Q: What does LC-ωPBE-D3(BJ)/SMD//B3LYP-D4 give for the aqueous cleavage of the Ge-H bond of GeH(GeH3)2-H (a cluster model of germanium) by HF2⁻ with NH4⁺ (3 further explicit waters, etchant at 1 mol/L, its parts already together, direct path with no adduct) (remark: this method missed its lab check)?
A: The Gibbs energy of the reactant complex relative to the separated reactants (25 °C) is 21.1 kJ/mol, the Gibbs energy of the transition state relative to the separated reactants (2 Ge-F bonds form, Ge-H breaks and H transfer, 25 °C) is 134.2 kJ/mol and the Gibbs energy of the product complex relative to the separated reactants (25 °C) is 28.5 kJ/mol.

Task: estimate the LC-ωPBE-D3(BJ)/SMD//B3LYP-D4 result for the aqueous cleavage of the Si-O bond of Si(CH3)2-O in the ring Si(CH3)2O(SiH2O)2 (a cluster model of a low-k organosilicate) by F⁻ (3 further explicit waters, etchant at 1 mol/L, associative path) (remark: this method missed its lab check).
Answer: Gibbs energy of the reactant complex relative to the separated reactants (25 °C) 39.8 kJ/mol, Gibbs energy of the first transition state relative to the separated reactants (Si-F forms, 25 °C) 70.9 kJ/mol, Gibbs energy of the intermediate relative to the separated reactants (adduct, 25 °C) 64.9 kJ/mol, Gibbs energy of the second transition state relative to the separated reactants (Si-O breaks, 25 °C) 74.7 kJ/mol and Gibbs energy of the product complex relative to the separated reactants (25 °C) 41.8 kJ/mol

Task: estimate the PBE0-D3(BJ)/SMD//B3LYP-D4 result for Si(CH$_3$)$_3$–OH + F⁻(aq) (Si–O cleavage, low-k OSG cluster model) (3 extra explicit H2O, [etchant] = 1 M, associative pathway) (remark: this method missed its lab check).
Answer: Gibbs energy of the reactant complex relative to the separated reactants (25 °C) 25.0 kJ/mol, Gibbs energy of the first transition state relative to the separated reactants (Si-F forms, 25 °C) 91.8 kJ/mol, Gibbs energy of the intermediate relative to the separated reactants (adduct, 25 °C) 76.3 kJ/mol, Gibbs energy of the second transition state relative to the separated reactants (Si-O breaks, 25 °C) 98.6 kJ/mol and Gibbs energy of the product complex relative to the separated reactants (25 °C) 70.8 kJ/mol

Q: What does LC-ωPBE-D3(BJ)/SMD//B3LYP-D4 give for the H2NCH2CH2NH2-assisted aqueous reaction Si(NH$_2$)$_3$-NH$_2$ + H2O (Si–N cleavage, silicon nitride cluster model) (3 extra explicit H2O, [etchant] = 1 M, associative pathway) (remark: this method missed its lab check)?
A: The Gibbs energy of the reactant complex relative to the separated reactants (25 °C) is 8.6 kJ/mol, the Gibbs energy of the first transition state relative to the separated reactants (Si-O forms and H transfer, 25 °C) is 57.2 kJ/mol, the Gibbs energy of the first intermediate relative to the separated reactants (adduct, 25 °C) is 58.4 kJ/mol, the Gibbs energy of the second transition state relative to the separated reactants (H transfer, 25 °C) is 55.2 kJ/mol, the Gibbs energy of the second intermediate relative to the separated reactants (adduct, 25 °C) is 7.0 kJ/mol and the Gibbs energy of the third transition state relative to the separated reactants (Si-N breaks, 25 °C) is 14.3 kJ/mol.

Task: estimate the ωB97M-V/SMD//B3LYP-D4 result for Si–O bond cleavage in Si(OH)F$_2$-OSiH$_3$ (a cluster model of SiO$_2$) by H$_2$F$_3$⁻ in aqueous solution (3 extra explicit H2O, [etchant] = 1 M, associative pathway) (remark: this method missed its lab check).
Answer: Gibbs energy of the reactant complex relative to the separated reactants (25 °C) 24.0 kJ/mol, Gibbs energy of the first transition state relative to the separated reactants (Si-F forms and 2 H transfers, 25 °C) 24.9 kJ/mol, Gibbs energy of the first intermediate relative to the separated reactants (adduct, 25 °C) -0.2 kJ/mol, Gibbs energy of the second transition state relative to the separated reactants (H transfer, 25 °C) 5.7 kJ/mol, Gibbs energy of the second intermediate relative to the separated reactants (adduct, 25 °C) 3.9 kJ/mol and Gibbs energy of the third transition state relative to the separated reactants (Si-F forms and H transfer, 25 °C) 16.3 kJ/mol

Q: What does r2SCAN-D4/SMD//B3LYP-D4 give for the oxidation of GeH(GeH$_3$)(SiH$_3$)-GeH$_3$ (a cluster analogue of SiGe) at its Ge-Ge linkage by H$_2$O$_2$ in aqueous media (oxidation in a single elementary step, 1 molar etchant, 3 more waters included explicitly) (remark: this method missed its lab check)?
A: The Gibbs energy of the reactant complex relative to the separated reactants (25 °C) is 26.9 kJ/mol, the Gibbs energy of the transition state relative to the separated reactants (2 Ge-O bonds form, Ge-Ge breaks, O-O breaks and H transfer, 25 °C) is 114.6 kJ/mol and the Gibbs energy of the product complex relative to the separated reactants (25 °C) is -312.7 kJ/mol.

Q: What does r2SCAN-D4/SMD//B3LYP-D4 give for the aqueous cleavage of the Si-O bond of Si(OSi(OH)3)(OH)2-OSi(OH)3 (a cluster model of SiO2) by HF with H3O⁺ (3 more waters included explicitly, 1 mol dm⁻³ etchant with its components already associated, proceeds associatively) (remark: this method missed its lab check)?
A: The Gibbs energy of the reactant complex relative to the separated reactants (25 °C) is 7.9 kJ/mol, the Gibbs energy of the first transition state relative to the separated reactants (Si-F forms and H transfer, 25 °C) is 47.1 kJ/mol, the Gibbs energy of the first intermediate relative to the separated reactants (adduct, 25 °C) is 21.0 kJ/mol, the Gibbs energy of the second intermediate relative to the separated reactants (adduct, 25 °C) is 39.4 kJ/mol, the Gibbs energy of the third intermediate relative to the separated reactants (adduct, 25 °C) is 34.9 kJ/mol and the Gibbs energy of the fourth transition state relative to the separated reactants (Si-O breaks, 25 °C) is 36.6 kJ/mol.

Q: What does r2SCAN-D4/SMD//B3LYP-D4 give for the aqueous cleavage of the Sn-O bond of Sn(CH3)(OH)2-OSn(OH)2CH3 (a cluster model of a tin-oxo resist) by HO2⁻ (keeping its O-O bond) (3 added explicit waters, c(etchant) = 1 mol/L, via initial addition of the new group to the metal) (remark: this method missed its lab check; includes the metal's uptake of water; the metal may hold too few waters; forms with a further bridge, which can be much lower, were left out)?
A: The Gibbs energy of the reactant complex relative to the separated reactants (25 °C) is -42.0 kJ/mol, the Gibbs energy of the first transition state relative to the separated reactants (Sn-O forms, 25 °C) is -30.8 kJ/mol, the Gibbs energy of the first intermediate relative to the separated reactants (with the bond whole and a new group other than water on the metal, 25 °C) is -42.1 kJ/mol, the Gibbs energy of the second transition state relative to the separated reactants (2 H transfers, 25 °C) is -34.7 kJ/mol, the Gibbs energy of the second intermediate relative to the separated reactants (with the bond whole and a new group other than water on the metal, 25 °C) is -56.8 kJ/mol and the Gibbs energy of the product complex relative to the separated reactants (25 °C) is -36.1 kJ/mol.

Q: What does LC-ωPBE-D3(BJ)/SMD//B3LYP-D4 give for the aqueous oxidation of the Si-Ge bond of Si(GeH3)(OH)2-GeH3 (a cluster model of SiGe) by H2O2 (3 further explicit waters, etchant at 1 mol/L, multistep oxidation) (remark: this method missed its lab check)?
A: The Gibbs energy of the reactant complex relative to the separated reactants (25 °C) is 22.7 kJ/mol, the Gibbs energy of the first transition state relative to the separated reactants (Si-O forms and H transfer, 25 °C) is 71.6 kJ/mol, the Gibbs energy of the intermediate relative to the separated reactants (adduct, 25 °C) is 72.9 kJ/mol, the Gibbs energy of the second transition state relative to the separated reactants (Ge-O forms, Si-Ge breaks, O-O breaks and 2 H transfers, 25 °C) is 121.7 kJ/mol and the Gibbs energy of the product complex relative to the separated reactants (25 °C) is -448.5 kJ/mol.

Task: estimate the r2SCAN-D4/SMD//B3LYP-D4 result for the aqueous cleavage of the Si-Si bond of SiF-Si at a corner of a ten-atom cage cut from silicon and capped with H, as on a (111) face (a cluster model of silicon) by OH⁻ (3 further explicit waters, etchant at 1 mol/L, associative path) (remark: this method missed its lab check).
Answer: Gibbs energy of the reactant complex relative to the separated reactants (25 °C) 29.7 kJ/mol, Gibbs energy of the first transition state relative to the separated reactants (Si-O forms, 25 °C) 45.8 kJ/mol, Gibbs energy of the first intermediate relative to the separated reactants (adduct, 25 °C) -14.5 kJ/mol, Gibbs energy of the second intermediate relative to the separated reactants (with the bond broken and a new group on the center, 25 °C) 4.2 kJ/mol, Gibbs energy of the third transition state relative to the separated reactants (H transfer, 25 °C) 4.5 kJ/mol and Gibbs energy of the product complex relative to the separated reactants (25 °C) -83.4 kJ/mol

Q: What does ωB97M-V/SMD//B3LYP-D4 give for the aqueous cleavage of the B-O bond of B(OH)2-OSi(OH)3 (a cluster model of borosilicate glass) by F⁻ with NH4⁺ (3 more waters included explicitly, 1 mol dm⁻³ etchant with its components already associated, proceeds associatively) (remark: this method missed its lab check)?
A: The Gibbs energy of the reactant complex relative to the separated reactants (25 °C) is 5.9 kJ/mol, the Gibbs energy of the first transition state relative to the separated reactants (B-F forms, 25 °C) is 33.6 kJ/mol, the Gibbs energy of the intermediate relative to the separated reactants (adduct, 25 °C) is -0.7 kJ/mol, the Gibbs energy of the second transition state relative to the separated reactants (B-O breaks, 25 °C) is 57.3 kJ/mol and the Gibbs energy of the product complex relative to the separated reactants (25 °C) is 6.5 kJ/mol.

Q: What does LC-ωPBE-D3(BJ)/SMD//B3LYP-D4 give for the aqueous cleavage of the Si-O bond of Si(OSiH3)(OH)2-OSiH3 (a cluster model of SiO2) by water (helped by ethylenediamine) (3 further explicit waters, etchant at 1 mol/L, associative path) (remark: this method missed its lab check)?
A: The Gibbs energy of the reactant complex relative to the separated reactants (25 °C) is -5.5 kJ/mol, the Gibbs energy of the first transition state relative to the separated reactants (Si-O forms and 2 H transfers, 25 °C) is 46.3 kJ/mol, the Gibbs energy of the intermediate relative to the separated reactants (adduct, 25 °C) is 21.7 kJ/mol, the Gibbs energy of the second transition state relative to the separated reactants (Si-O breaks, 25 °C) is 52.7 kJ/mol and the Gibbs energy of the product complex relative to the separated reactants (25 °C) is 6.4 kJ/mol.

Task: estimate the ωB97M-V/SMD//B3LYP-D4 result for the aqueous cleavage of the Si-O bond of Si(OH)3-OSi(OH)3 (a cluster model of SiO2) by HF with H3PO4 (3 further explicit waters, etchant at 1 mol/L, its parts already together, associative path) (remark: this method missed its lab check).
Answer: Gibbs energy of the reactant complex relative to the separated reactants (25 °C) 21.5 kJ/mol, Gibbs energy of the first transition state relative to the separated reactants (Si-F forms and H transfer, 25 °C) 59.7 kJ/mol, Gibbs energy of the first intermediate relative to the separated reactants (adduct, 25 °C) 34.1 kJ/mol, Gibbs energy of the second intermediate relative to the separated reactants (adduct, 25 °C) 29.1 kJ/mol, Gibbs energy of the third transition state relative to the separated reactants (Si-O breaks, 25 °C) 35.6 kJ/mol and Gibbs energy of the product complex relative to the separated reactants (25 °C) 4.7 kJ/mol

Q: What does PBE0-D3(BJ)/SMD//B3LYP-D4 give for the aqueous cleavage of the Si-Si bond of SiH-Si across the dimer of a nine-atom cage cut from Si(100) and capped with H (a cluster model of silicon) by HF (3 additional explicit water molecules, 1 M etchant, direct pathway without adduct formation) (remark: this method missed its lab check)?
A: The Gibbs energy of the reactant complex relative to the separated reactants (25 °C) is 25.4 kJ/mol, the Gibbs energy of the intermediate relative to the separated reactants (with the bond broken and a new group on the center, 25 °C) is 93.6 kJ/mol and the Gibbs energy of the product complex relative to the separated reactants (25 °C) is -13.5 kJ/mol.

Q: What does r2SCAN-D4/SMD//B3LYP-D4 give for the aqueous cleavage of the Si-O bond of Si(OSiH3)2(CH3)-OSiH3 (a cluster model of a low-k organosilicate) by water (helped by F⁻) (3 extra explicit H2O, [etchant] = 1 M, associative pathway) (remark: this method missed its lab check)?
A: The Gibbs energy of the reactant complex relative to the separated reactants (25 °C) is 26.6 kJ/mol, the Gibbs energy of the first transition state relative to the separated reactants (Si-O forms, 25 °C) is 68.3 kJ/mol, the Gibbs energy of the intermediate relative to the separated reactants (adduct, 25 °C) is 62.7 kJ/mol, the Gibbs energy of the second transition state relative to the separated reactants (Si-O breaks and H transfer, 25 °C) is 100.8 kJ/mol and the Gibbs energy of the product complex relative to the separated reactants (25 °C) is 17.4 kJ/mol.

Task: estimate the DLPNO-CCSD(T)/CBS//B3LYP-D4 plus ωB97M-V/SMD solvation result for F⁻-induced scission of the Ge-H bond of GeH(GeH$_3$)$_2$-H (a Ge model cluster) in water (no further explicit waters, etchant at 1 mol/L, direct path with no adduct) (remark: this method missed its lab check; with so few waters the separated reactants lie too high, so the etchant seems too reactive).
Answer: Gibbs energy of the reactant complex relative to the separated reactants (25 °C) 16.7 kJ/mol and Gibbs energy of the product complex relative to the separated reactants (25 °C) 122.2 kJ/mol

Q: What does ωB97M-V/C-PCM//B3LYP-D4 give for the aqueous cleavage of the Sn-O bond of Sn(OH)3-OSn(OH)2CH3 (a cluster model of a tin-oxo resist) by HF with H3O⁺ (microsolvated by 3 additional H2O, c(preassociated etchant) = 1 mol/L, entering ligand first adds to the metal center) (remark: this method missed its lab check; includes the metal's uptake of water; the metal may hold too few waters; forms with a further bridge, which can be much lower, were left out)?
A: The Gibbs energy of the reactant complex relative to the separated reactants (25 °C) is -88.7 kJ/mol, the Gibbs energy of the first transition state relative to the separated reactants (Sn-F forms, 25 °C) is -54.2 kJ/mol, the Gibbs energy of the first intermediate relative to the separated reactants (with the bond whole and a new group other than water on the metal, 25 °C) is -121.4 kJ/mol, the Gibbs energy of the second transition state relative to the separated reactants (2 H transfers, 25 °C) is -101.5 kJ/mol, the Gibbs energy of the second intermediate relative to the separated reactants (with the bond whole and a new group other than water on the metal, 25 °C) is -117.6 kJ/mol and the Gibbs energy of the third transition state relative to the separated reactants (Sn-O breaks, 25 °C) is -84.7 kJ/mol.

Q: What does LC-ωPBE-D3(BJ)/SMD//B3LYP-D4 give for the aqueous cleavage of the Sn-O bond of Sn(OH)3-OGa(OH)2(H2O) (a cluster model of an oxide of In, Ga, Zn or Sn, such as IGZO or ITO) by water (hydrolysis pathway, in pure water, 3 extra water molecules treated explicitly) (remark: this method missed its lab check; includes the metal's uptake of water; the metal may hold too few waters; forms with a further bridge, which can be much lower, were left out)?
A: The Gibbs energy of the reactant complex relative to the separated reactants (25 °C) is -58.0 kJ/mol, the Gibbs energy of the transition state relative to the separated reactants (Sn-O breaks, 25 °C) is -15.1 kJ/mol and the Gibbs energy of the product complex relative to the separated reactants (25 °C) is -32.2 kJ/mol.

Q: What does LC-ωPBE-D3(BJ)/SMD//B3LYP-D4 give for the ring opening of Si(OH)$_2$O(SiH$_2$O)$_2$ (a cluster model for strained SiO$_2$) by H$_3$PO$_4$ in water at the Si–O bond of Si(OH)$_2$-O (3 extra explicit H2O, [etchant] = 1 M, associative pathway) (remark: this method missed its lab check)?
A: The Gibbs energy of the reactant complex relative to the separated reactants (25 °C) is 19.8 kJ/mol, the Gibbs energy of the first transition state relative to the separated reactants (Si-O forms, 25 °C) is 69.0 kJ/mol, the Gibbs energy of the first intermediate relative to the separated reactants (adduct, 25 °C) is 49.5 kJ/mol, the Gibbs energy of the second transition state relative to the separated reactants (H transfer, 25 °C) is 54.0 kJ/mol, the Gibbs energy of the second intermediate relative to the separated reactants (adduct, 25 °C) is 49.4 kJ/mol and the Gibbs energy of the third transition state relative to the separated reactants (Si-O breaks and 2 H transfers, 25 °C) is 73.6 kJ/mol.

Q: What does DLPNO-CCSD(T)/CBS//B3LYP-D4 plus ωB97M-V/SMD solvation give for splitting of Si(CH$_3$)(OH)$_2$–OSiH$_3$ (a cluster mimicking low-k organosilica) at the Si–O bond by OH⁻ under aqueous conditions (3 extra explicit H2O, [etchant] = 1 M, associative pathway) (remark: this method missed its lab check)?
A: The Gibbs energy of the reactant complex relative to the separated reactants (25 °C) is -13.7 kJ/mol, the Gibbs energy of the first transition state relative to the separated reactants (Si-O forms, 25 °C) is 52.9 kJ/mol, the Gibbs energy of the intermediate relative to the separated reactants (adduct, 25 °C) is 27.4 kJ/mol, the Gibbs energy of the second transition state relative to the separated reactants (Si-O breaks, 25 °C) is 39.5 kJ/mol and the Gibbs energy of the product complex relative to the separated reactants (25 °C) is -10.9 kJ/mol.

Q: What does LC-ωPBE-D3(BJ)/SMD//B3LYP-D4 give for the aqueous oxidation of the Si-Ge bond of SiH-Ge at a corner of a ten-atom cage cut from silicon and capped with H, as on a (111) face, with Si elsewhere (a cluster model of SiGe) by HO2⁻ (3 extra explicit H2O, [etchant] = 1 M, multistep oxidation pathway) (remark: this method missed its lab check)?
A: The Gibbs energy of the reactant complex relative to the separated reactants (25 °C) is 18.2 kJ/mol, the Gibbs energy of the first transition state relative to the separated reactants (Si-O forms, 25 °C) is 41.6 kJ/mol, the Gibbs energy of the intermediate relative to the separated reactants (adduct, 25 °C) is 30.4 kJ/mol, the Gibbs energy of the second transition state relative to the separated reactants (Ge-O forms, Si-Ge breaks and O-O breaks, 25 °C) is 97.9 kJ/mol and the Gibbs energy of the product complex relative to the separated reactants (25 °C) is -373.9 kJ/mol.

Q: What does ωB97M-V/C-PCM//B3LYP-D4 give for the aqueous cleavage of the P-O bond of PO(OH)2-OSi(OH)3 (a cluster model of phosphosilicate glass) by HF with H3O⁺ (3 further explicit waters, etchant at 1 mol/L, its parts already together, associative path) (remark: this method missed its lab check)?
A: The Gibbs energy of the reactant complex relative to the separated reactants (25 °C) is 7.4 kJ/mol, the Gibbs energy of the first transition state relative to the separated reactants (P-F forms and H transfer, 25 °C) is 73.8 kJ/mol, the Gibbs energy of the first intermediate relative to the separated reactants (adduct, 25 °C) is 47.0 kJ/mol, the Gibbs energy of the second transition state relative to the separated reactants (H transfer, 25 °C) is 89.0 kJ/mol, the Gibbs energy of the second intermediate relative to the separated reactants (adduct, 25 °C) is 92.6 kJ/mol and the Gibbs energy of the third transition state relative to the separated reactants (P-O breaks and H transfer, 25 °C) is 99.7 kJ/mol.

Q: What does PBE0-D3(BJ)/SMD//B3LYP-D4 give for HCl-induced Si–Si bond scission in the silicon model cluster Si(SiH$_3$)(OH)$_2$–SiH$_3$ in the aqueous phase (direct mechanism with no adduct intermediate, 3 additional explicit waters, preformed etchant complex at 1 mol/L) (remark: this method missed its lab check)?
A: The Gibbs energy of the reactant complex relative to the separated reactants (25 °C) is 4.5 kJ/mol, the Gibbs energy of the transition state relative to the separated reactants (Si-Cl forms, Si-Si breaks and 3 H transfers, 25 °C) is 108.1 kJ/mol and the Gibbs energy of the product complex relative to the separated reactants (25 °C) is -57.6 kJ/mol.

Q: What does DLPNO-CCSD(T)/CBS//B3LYP-D4 plus ωB97M-V/SMD solvation give for the aqueous cleavage of the B-N bond of B(OH)2-NHBH2 (a cluster model of boron nitride) by water (in neat water with 3 additional explicit waters, associative route) (remark: this method missed its lab check)?
A: The Gibbs energy of the reactant complex relative to the separated reactants (25 °C) is 17.5 kJ/mol, the Gibbs energy of the first transition state relative to the separated reactants (B-O forms, 25 °C) is 53.9 kJ/mol, the Gibbs energy of the intermediate relative to the separated reactants (adduct, 25 °C) is 45.3 kJ/mol, the Gibbs energy of the second transition state relative to the separated reactants (B-N breaks and 4 H transfers, 25 °C) is 113.5 kJ/mol and the Gibbs energy of the product complex relative to the separated reactants (25 °C) is -15.4 kJ/mol.

Task: estimate the PBE0-D3(BJ)/SMD//B3LYP-D4 result for the breaking of the Ti-O bond in a cluster model of TiO$_2$, TiF$_3$-OTi(OH)$_3$, on reaction with HCl in the aqueous phase (microsolvated by 3 additional H2O, c(preassociated etchant) = 1 mol/L, entering ligand first adds to the metal center) (remark: this method missed its lab check; includes the metal's uptake of water; the metal may hold too few waters; forms with a further bridge, which can be much lower, were left out).
Answer: Gibbs energy of the reactant complex relative to the separated reactants (25 °C) -20.5 kJ/mol, Gibbs energy of the first transition state relative to the separated reactants (Ti-Cl forms, 25 °C) -3.2 kJ/mol, Gibbs energy of the first intermediate relative to the separated reactants (with the bond whole and a new group other than water on the metal, 25 °C) -25.5 kJ/mol, Gibbs energy of the second transition state relative to the separated reactants (H transfer, 25 °C) -0.1 kJ/mol, Gibbs energy of the second intermediate relative to the separated reactants (with the bond whole and a new group other than water on the metal, 25 °C) -7.5 kJ/mol and Gibbs energy of the third transition state relative to the separated reactants (Ti-O breaks, 25 °C) 29.8 kJ/mol

Task: estimate the r2SCAN-D4/SMD//B3LYP-D4 result for the reaction of the F⁻ anion with GeCl$_3$–OGeH$_3$ (model compound for GeO$_2$) that cleaves the Ge–O linkage in water (3 extra explicit H2O, [etchant] = 1 M, associative pathway) (remark: this method missed its lab check).
Answer: Gibbs energy of the reactant complex relative to the separated reactants (25 °C) 39.5 kJ/mol, Gibbs energy of the first intermediate relative to the separated reactants (adduct, 25 °C) -10.8 kJ/mol, Gibbs energy of the second transition state relative to the separated reactants (Ge-O forms, 25 °C) 3.8 kJ/mol, Gibbs energy of the second intermediate relative to the separated reactants (adduct, 25 °C) -13.5 kJ/mol, Gibbs energy of the third transition state relative to the separated reactants (3 H transfers, 25 °C) -3.7 kJ/mol and Gibbs energy of the third intermediate relative to the separated reactants (adduct, 25 °C) -15.9 kJ/mol

Q: What does PBE0-D3(BJ)/SMD//B3LYP-D4 give for HF-induced Si–Si bond scission in the silicon model cluster SiH(SiH$_3$)$_2$–SiH$_3$ in the aqueous phase (3 additional explicit water molecules, 1 M etchant, direct pathway without adduct formation) (remark: this method missed its lab check)?
A: The Gibbs energy of the reactant complex relative to the separated reactants (25 °C) is 31.0 kJ/mol, the Gibbs energy of the transition state relative to the separated reactants (Si-F forms, Si-Si breaks and 3 H transfers, 25 °C) is 125.9 kJ/mol and the Gibbs energy of the product complex relative to the separated reactants (25 °C) is -7.0 kJ/mol.

Task: estimate the ωB97M-V/C-PCM//B3LYP-D4 result for attack by H$_2$O$_2$, with retention of its O–O bond, that ruptures the Si–O bond of a Si(OH)$_3$-OSi(OH)$_3$ cluster representing SiO$_2$ in aqueous medium (3 extra explicit H2O, [etchant] = 1 M, associative pathway) (remark: this method missed its lab check).
Answer: Gibbs energy of the reactant complex relative to the separated reactants (25 °C) 7.1 kJ/mol, Gibbs energy of the first transition state relative to the separated reactants (Si-O forms and H transfer, 25 °C) 77.0 kJ/mol, Gibbs energy of the first intermediate relative to the separated reactants (adduct, 25 °C) 69.4 kJ/mol, Gibbs energy of the second transition state relative to the separated reactants (H transfer, 25 °C) 76.1 kJ/mol, Gibbs energy of the second intermediate relative to the separated reactants (adduct, 25 °C) 71.9 kJ/mol and Gibbs energy of the third transition state relative to the separated reactants (Si-O breaks, 25 °C) 71.2 kJ/mol

Task: estimate the ωB97M-V/C-PCM//B3LYP-D4 result for Si-O cleavage by aqueous HO$_2$⁻ (O-O bond preserved) in a Si(OSiH$_3$)$_3$-OH cluster representing SiO$_2$ (3 extra explicit H2O, [etchant] = 1 M, associative pathway) (remark: this method missed its lab check).
Answer: Gibbs energy of the reactant complex relative to the separated reactants (25 °C) -20.8 kJ/mol, Gibbs energy of the first transition state relative to the separated reactants (Si-O forms, 25 °C) 14.0 kJ/mol, Gibbs energy of the intermediate relative to the separated reactants (adduct, 25 °C) -7.3 kJ/mol, Gibbs energy of the second transition state relative to the separated reactants (Si-O breaks and H transfer, 25 °C) 51.3 kJ/mol and Gibbs energy of the product complex relative to the separated reactants (25 °C) -2.7 kJ/mol

Q: What does DLPNO-CCSD(T)/CBS//B3LYP-D4 plus ωB97M-V/SMD solvation give for Si–O bond cleavage in Si(OSiH$_3$)F$_2$-OSiH$_3$ (a cluster model of SiO$_2$) by HF together with H$_3$O⁺ in aqueous solution (3 more waters included explicitly, 1 mol dm⁻³ etchant with its components already associated, proceeds associatively) (remark: this method missed its lab check)?
A: The Gibbs energy of the reactant complex relative to the separated reactants (25 °C) is 40.9 kJ/mol, the Gibbs energy of the first transition state relative to the separated reactants (Si-F forms and H transfer, 25 °C) is 59.3 kJ/mol, the Gibbs energy of the first intermediate relative to the separated reactants (adduct, 25 °C) is 47.6 kJ/mol, the Gibbs energy of the second transition state relative to the separated reactants (H transfer, 25 °C) is 49.9 kJ/mol, the Gibbs energy of the second intermediate relative to the separated reactants (adduct, 25 °C) is 45.8 kJ/mol and the Gibbs energy of the third transition state relative to the separated reactants (Si-O breaks, 25 °C) is 46.9 kJ/mol.

Task: estimate the ωB97M-V/SMD//B3LYP-D4 result for NH$_2$O⁻-induced Ge–Ge cleavage of GeH$_2$(GeH$_3$)-GeH$_3$ in water (cluster model for Ge) (3 additional explicit water molecules, 1 M etchant, direct pathway without adduct formation) (remark: this method missed its lab check).
Answer: Gibbs energy of the reactant complex relative to the separated reactants (25 °C) 18.8 kJ/mol, Gibbs energy of the intermediate relative to the separated reactants (with the bond broken and a new group on the center, 25 °C) 71.6 kJ/mol, Gibbs energy of the second transition state relative to the separated reactants (H transfer, 25 °C) 116.6 kJ/mol and Gibbs energy of the product complex relative to the separated reactants (25 °C) 33.9 kJ/mol

Q: What does LC-ωPBE-D3(BJ)/SMD//B3LYP-D4 give for the Si–C bond-breaking reaction of Si(OH)$_3$-CH(SiH$_3$)$_2$ (a cluster modeling SiC or SiCO) with OH⁻ in water (3 extra explicit H2O, [etchant] = 1 M, associative pathway) (remark: this method missed its lab check)?
A: The Gibbs energy of the reactant complex relative to the separated reactants (25 °C) is -6.8 kJ/mol, the Gibbs energy of the first transition state relative to the separated reactants (Si-O forms, 25 °C) is 54.7 kJ/mol, the Gibbs energy of the intermediate relative to the separated reactants (adduct, 25 °C) is 26.8 kJ/mol, the Gibbs energy of the second transition state relative to the separated reactants (Si-C breaks and H transfer, 25 °C) is 80.8 kJ/mol and the Gibbs energy of the product complex relative to the separated reactants (25 °C) is -79.9 kJ/mol.